Within DFT (PBEsol), ScGaAl2N4 (P-42m) (-1.5% uniaxial strain along [001]) is found to have an average volume per atom of 11.6 Å³/atom. Cd2ZnSeTeS (Cc) was studied in PBEsol+D3(BJ), where its average volume per atom equals 25.6 Å³/atom. ordered Mg0.5Zn0.5O (I-42d) was studied in r2SCAN+D3(BJ)-ATM, where its average volume per atom equals 11.7 Å³/atom. Within r2SCAN meta-GGA, Cs2AgAuTe2 (P-6m2) is found to have an average volume per atom of 37.3 Å³/atom.